At the ωB97M-V//r2SCAN+rVV10 level, the reaction Hf(PMe3)2* + 4 F* → Hf vacancy + HfF4(PMe3)2(g) at a top Hf atom (originally bonded to 6 F; already out on the surface, 6.3 Å from its lattice site) on fluorine-terminated m-HfO$_2$($\bar{1}$11) with a F surface density of 18.3 nm⁻² (reconstructed surface, 1.31 nm² cell) (remark: not checked against measurements; a state may be metastable; the surface has many rebuilt forms, and lower ones may exist; the surface is metastable, as it has a lower form) shows a desorption energy of the etch product of 4.04 eV.
At the r2SCAN+rVV10 level, the reaction In(CH3COO)2* + F* → In vacancy + InF(CH3COO)2(g) at a top In atom (originally bonded to 3 O and 3 F) on F-terminated bixbyite In$_2$O$_3$(111) (3.4 F nm⁻²) (surface unit cell of 1.78 nm²) (remark: not checked against measurements; a state may be metastable) shows a desorption energy of the etch product of 5.75 eV.
At the r2SCAN+rVV10 level, the reaction Al(DME)* + 3 F* → Al vacancy + AlF3(DME)(g) (DME = 1,2-dimethoxyethane) at a top Al atom (originally bonded to 3 F and 3 O) on fluorinated α-Al2O3(0001), with 10.2 F per nm² (in a rebuilt form of the surface, 1.37 nm² cell) (remark: not checked against measurements; a state may be metastable; the surface has many rebuilt forms, and lower ones may exist) shows a desorption energy of the etch product of 5.52 eV.
According to rev-vdW-DF2//r2SCAN+rVV10, the reaction Sn(C2H5)2* + 2 F* → Sn vacancy + SnF2(C2H5)2(g) at a top Sn atom (originally bonded to 6 F) on SnF$_4$(001) facet (surface unit cell of 1.65 nm²) (remark: not checked against measurements; a state may be metastable) has a desorption energy of the etch product of 2.55 eV.
According to HSE06-D3(BJ)//r2SCAN+rVV10, the reaction Al(acnac)2* + F* → AlF(acnac)2(g) (acnac = 4-iminopent-2-en-2-olate) at the added Al atom (originally bonded to 5 F) on α-AlF$_3$ (01$\bar{1}$2) surface with one additional AlF$_3$ unit on it (surface unit cell of 1.92 nm²) (remark: not checked against measurements) has a desorption energy of the etch product of 3.45 eV.
At the ωB97M-V//r2SCAN+rVV10 level, the reaction HfCl4* → Hf vacancy + HfCl4(g) at a top Hf atom (originally bonded to 6 F) on HfF4(-111) (1.78 nm² cell) (remark: not checked against measurements; a state may be metastable) shows a desorption energy of the etch product of 1.97 eV.
According to HSE06-D3(BJ)//r2SCAN+rVV10, the reaction ScBr* + 2 F* → Sc vacancy + ScF2Br(g) at a top Sc atom (originally bonded to 6 F) on sixfold-coordinated site on ScF$_3$(100) (surface unit cell of 1.62 nm²) (remark: not checked against measurements; includes a rearrangement of the surface; the vacancy's form may be peculiar to r2SCAN+rVV10) has a desorption energy of the etch product of 5.15 eV.
At the ωB97M-V//r2SCAN+rVV10 level, the reaction ZrBr2* + 2 F* → Zr vacancy + ZrF2Br2(g) at a top Zr atom (originally bonded to 6 F) on amorphous ZrF4 (1.39 nm² cell) (remark: not checked against measurements; one site of one small amorphous model) shows a desorption energy of the etch product of 2.44 eV.